Within r²SCAN, β-MoNi4 is found to have a ΔEf of -0.04 eV per atom.
Within r²SCAN, KPb3 (space group No. 221) is found to have a theoretical electronic band gap of 0.00 eV.